hexagonal EuCdSi (europium cadmium silicide) (P$\bar{6}$m2) | DFT (r2SCAN) | average volume per atom: 25 A^3/atom
cubic thallium tantalum selenide (I$\bar{4}$3m) | DFT-PBE | crystallographic density D$_x$: 7.02 g/cc | formation energy ΔE$_{cp}$ relative to the most competing phases: -62 meV/atom | E$_{coh}$: 3.68 eV atom⁻¹